Calculated properties

At the r2SCAN level, beta-VO(PO4) (at T = 300 K) shows an ω at 50% κph accumulation (100 nm grains) of 94 1/cm and an ω at 90% κph accumulation (100 nm grains) of 369 1/cm.
According to r2SCAN, Cd2B2O5 [P-1] (at 300 K) has an ω at 50% κph accumulation (100 nm grains) of 57 1/cm and an ω at 90% κph accumulation (100 nm grains) of 218 1/cm.
According to r2SCAN, ScRhF6 [R-3, #148] (at T = 300 K) has an ω at 50% κph accumulation (100 nm grains) of 80 1/cm and an ω at 90% κph accumulation (100 nm grains) of 290 1/cm.
According to r2SCAN, Cu3CdTi4O12 [Im-3, #204] (at T = 300 K) has an ω at 50% κph accumulation (100 nm grains) of 186 1/cm and an ω at 90% κph accumulation (100 nm grains) of 329 1/cm.
According to r2SCAN, PdZrF6 [P-31c, #163] (at T = 300 K) has an ω at 50% κph accumulation (100 nm grains) of 53 1/cm and an ω at 90% κph accumulation (100 nm grains) of 133 1/cm.
According to r²SCAN+rVV10, Y3In3ZrTe8 [R-3m, #166] (at T = 300 K) has an ω at 50% κph accumulation (100 nm grains) of 38 1/cm and an ω at 90% κph accumulation (100 nm grains) of 143 1/cm.
At the r2SCAN level, HfO2 [Pbca, #61] (at T = 600 K) shows an ω at 50% κph accumulation (100 nm grains) of 91 1/cm and an ω at 90% κph accumulation (100 nm grains) of 404 1/cm.
According to r2SCAN, Zn2CrN3 [Cmc21] (at 600 K) has an ω at 50% κph accumulation (100 nm grains) of 79 1/cm and an ω at 90% κph accumulation (100 nm grains) of 179 1/cm.
According to r2SCAN, La3ZnAlS7 [P63] (at 600 K) has an ω at 50% κph accumulation (100 nm grains) of 40 1/cm and an ω at 90% κph accumulation (100 nm grains) of 112 1/cm.
According to r²SCAN+U, Rb2MnU3O11 [R-3c] (at 600 K) has an ω at 50% κph accumulation (100 nm grains) of 53 1/cm and an ω at 90% κph accumulation (100 nm grains) of 661 1/cm.
According to r²SCAN+U, MnFeGaO4 [Imma, #74] (at T = 600 K) has an ω at 50% κph accumulation (100 nm grains) of 85 1/cm and an ω at 90% κph accumulation (100 nm grains) of 239 1/cm.
At the r²SCAN+rVV10 level, tetragonal TlSe [I4/mcm, #140] (at T = 300 K) shows an ω at 50% κph accumulation (100 nm grains) of 34 1/cm and an ω at 90% κph accumulation (100 nm grains) of 84 1/cm.
At the r²SCAN+rVV10 level, YBiS3 [P21/m, #11] (at T = 300 K) shows an ω at 50% κph accumulation (100 nm grains) of 45 1/cm and an ω at 90% κph accumulation (100 nm grains) of 134 1/cm.
According to r2SCAN, Rb2W3O9(TeO3) [P31c, #159] (at T = 600 K) has an ω at 50% κph accumulation (100 nm grains) of 69 1/cm and an ω at 90% κph accumulation (100 nm grains) of 442 1/cm.
According to r²SCAN+rVV10, SnSe2 [I-42d] (at 600 K) has an ω at 50% κph accumulation (100 nm grains) of 30 1/cm and an ω at 90% κph accumulation (100 nm grains) of 91 1/cm.
According to r²SCAN+U, CaNiP2O7 [P-1, #2] (at T = 600 K) has an ω at 50% κph accumulation (100 nm grains) of 78 1/cm and an ω at 90% κph accumulation (100 nm grains) of 332 1/cm.
According to r²SCAN+U, perovskite DyCrO3 (at T = 600 K) has an ω at 50% κph accumulation (100 nm grains) of 73 1/cm and an ω at 90% κph accumulation (100 nm grains) of 300 1/cm.
According to r2SCAN, RbBe2PH2 [Cmcm, #63] (at T = 600 K) has an ω at 50% κph accumulation (100 nm grains) of 167 1/cm and an ω at 90% κph accumulation (100 nm grains) of 570 1/cm.
According to r²SCAN+rVV10, Zr2SeS3 [Pmn21, #31] (at T = 300 K) has an ω at 50% κph accumulation (100 nm grains) of 63 1/cm and an ω at 90% κph accumulation (100 nm grains) of 134 1/cm.
At the r2SCAN level, ZnO [P63mc] (at 300 K) shows an ω at 50% κph accumulation (100 nm grains) of 105 1/cm and an ω at 90% κph accumulation (100 nm grains) of 202 1/cm.
At the r²SCAN+U level, Mn2Pt2O7 [Fd-3m, #227] (at T = 600 K) shows an ω at 50% κph accumulation (100 nm grains) of 85 1/cm and an ω at 90% κph accumulation (100 nm grains) of 286 1/cm.
According to r2SCAN, LiSrBO3 [P21/c, #14] (at T = 600 K) has an ω at 50% κph accumulation (100 nm grains) of 63 1/cm and an ω at 90% κph accumulation (100 nm grains) of 137 1/cm.
At the r2SCAN level, Li2EuSiO4 [P3121, #152] (at T = 600 K) shows an ω at 50% κph accumulation (100 nm grains) of 59 1/cm and an ω at 90% κph accumulation (100 nm grains) of 239 1/cm.
According to r²SCAN+rVV10, MgBr2 [P-3m1] (at 300 K) has an ω at 50% κph accumulation (100 nm grains) of 64 1/cm and an ω at 90% κph accumulation (100 nm grains) of 119 1/cm.